First-principles data

Q: What does PBE+D3 give for a neutral vacant In site (VIn) (site 1 of 6) in In2SeS [Cm, monoclinic] (36-atom supercell, elemental reference states) (remark: doubtful: it includes the strain energy of another functional's geometry)?
A: The energy of formation is 2.43 eV.

Q: What does DFT-PBE give for a neutral Ge vacancy (next to 2 Ge and 2 Si) in Sn2Ge3Si3 [P1] (32-atom cell, from the pure elements) (remark: doubtful: it includes the strain energy of another functional's geometry)?
A: The energy of formation is 1.37 eV.

Q: What does DFT-r2SCAN give for neutral interstitial As (As_i) in YCuAs2 [P4/nmm, tetragonal] (32-atom supercell, elemental reference states)?
A: The energy of formation is 3.21 eV.

Task: estimate the MACE-MPA-0 (machine-learned potential) result for a neutral In-on-Al antisite (InAl) (site 1 of 2) in InGaAl2O6 [R3, rhombohedral] (40-atom supercell, elemental reference states).
Answer: energy of formation 4.33 eV

Q: What does SevenNet-l3i5 (machine-learned potential) give for a neutral Se vacancy (next to 3 Ta) in TaWSe4 [P-6m2] (24-atom cell, from the pure elements) (remark: doubtful: it includes the strain energy of another functional's geometry)?
A: The energy of formation is 2.06 eV.

Task: estimate the DFT-r2SCAN result for a neutral Ga vacancy (site 1 of 4) in InGa2As3 [P1] (24-atom cell, from the pure elements) (remark: doubtful).
Answer: energy of formation 3.50 eV

Q: What does DFT-PBEsol give for a neutral Si vacancy (site 3 of 3) in Sn2Si3C5 [R3m] (30-atom cell, from the pure elements)?
A: The energy of formation is 7.06 eV.

Task: estimate the MACE-MPA-0+D3(BJ) (machine-learned potential) result for neutral interstitial Cu (Cu_i) in GaAl2P2As [P3m1, trigonal] (24-atom supercell, elemental reference states).
Answer: energy of formation 1.51 eV

Task: estimate the revTPSS result for neutral interstitial B (B_i) in Al5BN4P2 [P3m1, trigonal] (36-atom supercell, elemental reference states) (remark: doubtful: it includes the strain energy of another functional's geometry).
Answer: energy of formation 0.74 eV

Q: What does DFT-PBEsol give for a neutral vacant Fe site (VFe) in Fe3Ag [Pm-3m, cubic] (32-atom cell, Fe-rich growth conditions)?
A: The energy of formation is 1.30 eV.

Task: estimate the DFT-PBEsol result for a neutral vacant Si site (VSi) (site 2 of 4) in Si4CGe3 [R3m, rhombohedral] (32-atom supercell, elemental reference states).
Answer: energy of formation 1.27 eV

Task: estimate the PET-OMat-S (machine-learned potential) result for a neutral vacant Na site (VNa) (6-fold site) in Na3AlP2 [C2/c, monoclinic] (24-atom supercell, elemental reference states).
Answer: energy of formation 1.45 eV

Q: What does SevenNet-0 (machine-learned potential) give for a neutral Al-on-Y antisite (AlY) (site 1 of 2) in Y2ScAlN4 [P2/m, monoclinic] (32-atom supercell, elemental reference states)?
A: The energy of formation is 1.56 eV.

Q: What does DFT-PBE give for a neutral Sb-on-Al antisite (SbAl) in AlSb (aluminum antimonide) [I-4m2, tetragonal] (54-atom supercell at +1.6% equibiaxial strain parallel to (001), Al-rich growth conditions) (remark: doubtful: it includes the strain energy of another functional's geometry)?
A: The energy of formation is 2.04 eV.

Q: What does DFT-r2SCAN give for neutral interstitial H (H_i) in HfZr3O8 [I-42m, tetragonal] (24-atom supercell, elemental reference states)?
A: The energy of formation is 3.01 eV.

Q: What does PET-OMat-S (machine-learned potential) give for a neutral Na vacancy (site 2 of 2) in Na2PS3 [C2/m] (36-atom cell, from the pure elements)?
A: The energy of formation is 2.43 eV.

Q: What does AM05 give for a neutral vacant O site (VO) (site 2 of 6) in β′-molybdenum(VI) oxide [P2_1/c, monoclinic] (32-atom cell, Mo-rich growth conditions) (remark: doubtful: it includes the strain energy of another functional's geometry)?
A: The energy of formation is 0.81 eV.

Task: estimate the SevenNet-l3i5 (machine-learned potential) result for a neutral H interstitial in ZrTi3O8 [C222] (36-atom cell, from the pure elements).
Answer: energy of formation 0.05 eV

Q: What does DFT-r2SCAN give for a neutral vacant O site (VO) (site 2 of 3) in LaYAl2O6 [Imm2, orthorhombic] (60-atom supercell, elemental reference states)?
A: The energy of formation is 6.81 eV.

Task: estimate the DFT-PBEsol result for neutral interstitial Li (Li_i) in TaNbO5 [Pm, monoclinic] (28-atom supercell, elemental reference states) (remark: doubtful: it includes the strain energy of another functional's geometry).
Answer: energy of formation -1.88 eV

Task: estimate the MACE-MPA-0 (machine-learned potential) result for a neutral vacant Al site (VAl) (site 1 of 5) in InAl5P6 [P3m1, trigonal] (48-atom supercell, elemental reference states).
Answer: energy of formation 3.74 eV

Q: What does PW91 give for a neutral Al-on-Sb antisite (AlSb) (site 6 of 6) in InAlSb2 [P3m1, trigonal] (36-atom supercell, elemental reference states) (remark: doubtful: it includes the strain energy of another functional's geometry)?
A: The energy of formation is 1.90 eV.

Task: estimate the DFT (LDA) result for a neutral vacant S site (VS) (site 2 of 3) in TiSnS3Se [P3m1, trigonal] (+1.6% biaxial (0001) strain, 24-atom supercell, elemental reference states) (remark: doubtful: it includes the strain energy of another functional's geometry).
Answer: energy of formation 2.75 eV

Q: What does PET-OMAD-S (machine-learned potential) give for a neutral N vacancy (next to 4 Hf and 2 Ti) in HfTi2N3 [I4/mmm] (30-atom cell, from the pure elements)?
A: The energy of formation is 3.41 eV.

Task: estimate the r²SCAN+rVV10 result for a neutral vacant Ta site (VTa) in TaMoS3Te [P3m1, trigonal] (24-atom supercell, elemental reference states) (remark: doubtful: it includes the strain energy of another functional's geometry).
Answer: energy of formation 5.78 eV

Task: estimate the MACE-MPA-0 (machine-learned potential) result for neutral interstitial H (H_i) in HfZr2Nb3N6 [Pm, monoclinic] (24-atom supercell, elemental reference states).
Answer: energy of formation 0.76 eV

Q: What does SevenNet-l3i5 (machine-learned potential) give for neutral interstitial Hf (Hf_i) in Hf3ZrO8 [Amm2, orthorhombic] (24-atom supercell, elemental reference states)?
A: The energy of formation is 4.90 eV.

Task: estimate the DFT-PBE result for a neutral O vacancy (site 1 of 8) in LaScTa2O8 [Cm] (24-atom cell, from the pure elements).
Answer: energy of formation 5.78 eV

Q: What does DFT-PBEsol give for a neutral vacant O site (VO) (site 3 of 4) in ZrSi3O8 [P3, trigonal] (36-atom supercell, elemental reference states)?
A: The energy of formation is 5.33 eV.

Q: What does DFT-PBEsol give for a neutral vacant O site (VO) in ReO3-type tungsten(VI) oxide (32-atom cell, W-rich growth conditions) (remark: doubtful: it includes the strain energy of another functional's geometry)?
A: The energy of formation is 0.54 eV.

Task: estimate the MACE-MPA-0 (machine-learned potential) result for a neutral Al-on-P antisite (AlP) (site 3 of 3) in Ga4Al2P3As3 [P3m1, trigonal] (36-atom supercell, elemental reference states).
Answer: energy of formation 2.09 eV

Q: What does PET-OMat-S (machine-learned potential) give for a neutral Si-on-C antisite (next to 1 Si and 3 W) in WSiC2 [P3m1] (32-atom cell, from the pure elements)?
A: The energy of formation is 1.29 eV.